Computed values

wurtzite gallium phosphide by PBEsol → weighted surface energy γ̄ (Wulff shape) 0.85 J/m², largest {hkl} Wulff area fraction 40 %, degree of flatness of the equilibrium particle shape 1; vs measured: GaP (F-43m): surface energy = 2 J/m² (single crystal, (111) face, indentation bend fracture)
PbGd8O13 (P21/m) by r2SCAN → weighted surface energy γ̄ (Wulff shape) 0.50 J/m², largest {hkl} Wulff area fraction 63 %, degree of flatness of the equilibrium particle shape 3.27, elongation of the equilibrium crystal shape 1.22, Wadell sphericity of the Wulff polyhedron 0.66, formation energy ΔEf for a 5 nm crystallite -3.366 eV per atom
α-ferric oxide (R-3c, no. 167) by r2SCAN → weighted surface energy γ̄ (Wulff shape) 1.30 J/m², largest {hkl} Wulff area fraction 39 %, degree of flatness of the equilibrium particle shape 1, elongation of the equilibrium crystal shape 1.03, Wadell sphericity of the Wulff polyhedron 0.96, formation energy ΔEf for a 5 nm crystallite -1.586 eV per atom; vs measured: mean surface energy = 1.35 J/m² (300 K)
RbZr2N3 (P-3m1, no. 164) by r2SCAN → weighted surface energy γ̄ (Wulff shape) 0.83 J/m², largest {hkl} Wulff area fraction 62 %, degree of flatness of the equilibrium particle shape 1.71, elongation of the equilibrium crystal shape 1, Wadell sphericity of the Wulff polyhedron 0.81, formation energy ΔEf for a 5 nm crystallite -1.385 eV per atom
HfTaCuGeSi2S (P4/nmm, no. 129) by r2SCAN → weighted surface energy γ̄ (Wulff shape) 0.92 J/m², largest {hkl} Wulff area fraction 60 %, degree of flatness of the equilibrium particle shape 3.4, elongation of the equilibrium crystal shape 1, Wadell sphericity of the Wulff polyhedron 0.74, formation energy ΔEf for a 5 nm crystallite -0.538 eV per atom
Zr (zirconium) (Cmcm, no. 63) by r2SCAN → weighted surface energy γ̄ (Wulff shape) 1.75 J/m², largest {hkl} Wulff area fraction 21 %, degree of flatness of the equilibrium particle shape 1, elongation of the equilibrium crystal shape 1.01, Wadell sphericity of the Wulff polyhedron 0.96, formation energy ΔEf for a 5 nm crystallite 0.340 eV per atom; vs measured: Zr (α (hcp), P63/mmc): mean surface energy = 1.9 J/m²
Cr8Mn (I4/mmm, no. 139), face: (0 0 1) by r2SCAN → weighted surface energy γ̄ (Wulff shape) 2.35 J/m², degree of flatness of the equilibrium particle shape 1, elongation of the equilibrium crystal shape 1, formation energy ΔEf for a 5 nm crystallite 0.262 eV per atom, area fraction of {001} facets in the Wulff shape 10 %
BiPtTe (P21/m) by r2SCAN+D4 → weighted surface energy γ̄ (Wulff shape) 0.58 J/m², largest {hkl} Wulff area fraction 36 %, degree of flatness of the equilibrium particle shape 1.77, elongation of the equilibrium crystal shape 1.16, Wadell sphericity of the Wulff polyhedron 0.86, formation energy ΔEf for a 5 nm crystallite -0.211 eV per atom
Hf2MnCd2 (I4/mmm, no. 139) by r2SCAN → weighted surface energy γ̄ (Wulff shape) 1.30 J/m², degree of flatness of the equilibrium particle shape 1.38, elongation of the equilibrium crystal shape 1, formation energy ΔEf for a 5 nm crystallite 0.152 eV per atom
Ti3Te7 (Pmmn, no. 59) by r2SCAN+D4 → weighted surface energy γ̄ (Wulff shape) 0.27 J/m², largest {hkl} Wulff area fraction 33 %, degree of flatness of the equilibrium particle shape 1.42, elongation of the equilibrium crystal shape 2.28, Wadell sphericity of the Wulff polyhedron 0.81, formation energy ΔEf for a 5 nm crystallite -0.629 eV per atom
ordered Hg0.75Zn0.25Te (P-43m, no. 215) by r2SCAN+rVV10 → weighted surface energy γ̄ (Wulff shape) 0.28 J/m², largest {hkl} Wulff area fraction 53 %, degree of flatness of the equilibrium particle shape 1, elongation of the equilibrium crystal shape 1, Wadell sphericity of the Wulff polyhedron 0.92, formation energy ΔEf for a 5 nm crystallite -0.173 eV per atom
Ba2ZnSe3 (Pnma, no. 62) by r2SCAN+rVV10 → weighted surface energy γ̄ (Wulff shape) 0.57 J/m², largest {hkl} Wulff area fraction 32 %, degree of flatness of the equilibrium particle shape 1.05, elongation of the equilibrium crystal shape 1.09, Wadell sphericity of the Wulff polyhedron 0.92, formation energy ΔEf for a 5 nm crystallite -1.754 eV per atom
LaLuTeO6 (P212121) by r2SCAN → weighted surface energy γ̄ (Wulff shape) 1.13 J/m², largest {hkl} Wulff area fraction 41 %, degree of flatness of the equilibrium particle shape 1, elongation of the equilibrium crystal shape 1.04, Wadell sphericity of the Wulff polyhedron 0.94, formation energy ΔEf for a 5 nm crystallite -2.628 eV per atom
CsY30N30 (Fmmm, no. 69) by r2SCAN+rVV10 → weighted surface energy γ̄ (Wulff shape) 0.37 J/m², largest {hkl} Wulff area fraction 79 %, degree of flatness of the equilibrium particle shape 7.57, elongation of the equilibrium crystal shape 1, Wadell sphericity of the Wulff polyhedron 0.50, formation energy ΔEf for a 5 nm crystallite -1.825 eV per atom
Gd3SbO7 (Cmcm) by r2SCAN → weighted surface energy γ̄ (Wulff shape) 1.18 J/m², largest {hkl} Wulff area fraction 56 %, degree of flatness of the equilibrium particle shape 1.12, elongation of the equilibrium crystal shape 1.19, Wadell sphericity of the Wulff polyhedron 0.87, formation energy ΔEf for a 5 nm crystallite -3.017 eV per atom
KF (Fm-3m) by r2SCAN → weighted surface energy γ̄ (Wulff shape) 0.23 J/m², largest {hkl} Wulff area fraction 100 %, degree of flatness of the equilibrium particle shape 1, elongation of the equilibrium crystal shape 1, Wadell sphericity of the Wulff polyhedron 0.81, formation energy ΔEf for a 5 nm crystallite -2.900 eV per atom
orthorhombic molybdenum trioxide by r2SCAN+rVV10 → weighted surface energy γ̄ (Wulff shape) 0.36 J/m², largest {hkl} Wulff area fraction 54 %, degree of flatness of the equilibrium particle shape 2.44, elongation of the equilibrium crystal shape 1, Wadell sphericity of the Wulff polyhedron 0.75, formation energy ΔEf for a 5 nm crystallite -2.026 eV per atom
spinel sodium tungstate by r2SCAN → weighted surface energy γ̄ (Wulff shape) 0.59 J/m², largest {hkl} Wulff area fraction 63 %, degree of flatness of the equilibrium particle shape 1, elongation of the equilibrium crystal shape 1, Wadell sphericity of the Wulff polyhedron 0.91, formation energy ΔEf for a 5 nm crystallite -2.275 eV per atom
Ti8IrPt7Ge8 (F-43m, no. 216) by r2SCAN → weighted surface energy γ̄ (Wulff shape) 1.86 J/m², largest {hkl} Wulff area fraction 68 %, degree of flatness of the equilibrium particle shape 1, elongation of the equilibrium crystal shape 1, Wadell sphericity of the Wulff polyhedron 0.93, formation energy ΔEf for a 5 nm crystallite -0.686 eV per atom
CsTi3O6 (Cmcm, no. 63) by r2SCAN → weighted surface energy γ̄ (Wulff shape) 0.48 J/m², largest {hkl} Wulff area fraction 49 %, degree of flatness of the equilibrium particle shape 1.89, elongation of the equilibrium crystal shape 1.01, Wadell sphericity of the Wulff polyhedron 0.82, formation energy ΔEf for a 5 nm crystallite -3.022 eV per atom
Ag2Ge13O24 (P21/c) by r2SCAN → weighted surface energy γ̄ (Wulff shape) 0.47 J/m², largest {hkl} Wulff area fraction 73 %, degree of flatness of the equilibrium particle shape 4.39, elongation of the equilibrium crystal shape 1.25, Wadell sphericity of the Wulff polyhedron 0.60, formation energy ΔEf for a 5 nm crystallite -1.581 eV per atom
ScHfO3(OH) (P21/c, no. 14) by r2SCAN → weighted surface energy γ̄ (Wulff shape) 0.82 J/m², largest {hkl} Wulff area fraction 44 %, degree of flatness of the equilibrium particle shape 2.25, elongation of the equilibrium crystal shape 1.04, Wadell sphericity of the Wulff polyhedron 0.80, formation energy ΔEf for a 5 nm crystallite -3.126 eV per atom
Ni4Ta2O9 (P-3c1, no. 165) by r2SCAN+U → weighted surface energy γ̄ (Wulff shape) 1.23 J/m², largest {hkl} Wulff area fraction 41 %, degree of flatness of the equilibrium particle shape 1, elongation of the equilibrium crystal shape 1.04, Wadell sphericity of the Wulff polyhedron 0.92, formation energy ΔEf for a 5 nm crystallite -2.046 eV per atom
Rb3TaSe4 (Pmn21, no. 31) by r2SCAN+rVV10 → weighted surface energy γ̄ (Wulff shape) 0.25 J/m²